With r2SCAN, we obtain for monoclinic Li$_5$AlSi$_2$O$_8$ in C2, #5 a conduction-band effective mass along b of 0.53 m0, an electron effective mass at 15° from [101] of 0.56 m0 and an electron effective mass at 24° from [10$\bar{1}$] of 0.59 m0.

Calculations on orthorhombic Sc$_7$InS$_5$ in Cmcm, #63 with r2SCAN yield an average Bader volume of Sc of 12.4 Å^3, an average Bader volume of In of 39.0 Å^3 and an average Bader volume of S of 24.8 Å^3.

Calculations on tetragonal MgZr$_8$ in I4/mmm, #139 with r2SCAN yield a volume-specific absorption cross-section σ$_{abs}$/V of a small sphere in H₂O (400–700 nm) of 15 μm²/μm³ and a volume-specific absorption cross-section σ$_{abs}$/V of a small sphere in H₂O (700–1350 nm) of 4.5 μm²/μm³.

Calculations on tetragonal Pd$_5$HgP in P4/mmm, #123 with r2SCAN yield a closest Pd–P contact distance of 2.41 angstrom and a closest Pd–Hg contact distance of 2.79 angstrom.

Calculations on tetragonal CsSbClF$_3$ in I$\bar{4}$2m, #121 with r2SCAN yield a B/G of 2.01, a speed of sound (longitudinal) of 2.54 km s⁻¹, a transverse sound velocity of 1.39 km s⁻¹, a Debye sound velocity v$_D$ of 1.55 km s⁻¹, a T$_{Debye}$ of 160 K and a theoretical minimum κ$_L$ of 0.36 W m-1 K-1.

Calculations on triclinic Na$_2$Li$_8$U$_{11}$W$_2$O$_{44}$ in P$\bar{1}$, #2 with r²SCAN+SOC yield a SOC-induced valence-band spin splitting of 0.00 meV, a coefficient α of the SOC-induced valence-band spin splitting of 0.00 eV Å, a SOC-induced conduction-band spin splitting of 0.00 meV and a spin-splitting coefficient α for conduction electrons of 0.00 eV Å.

With r²SCAN+rVV10, we obtain for monoclinic Y$_3$Te$_2$S$_2$ in C2/m, #12 a mean Bader effective charge Q$_B$ of Y of 1.85 e, a mean Bader effective charge Q$_B$ of Te of -1.25 e and a mean Bader effective charge Q$_B$ of S of -1.52 e.

With r²SCAN+rVV10, we obtain for triclinic CuS$_6$Br$_2$ in P$\bar{1}$, #2 an E$_f$ of -0.11 eV/atom.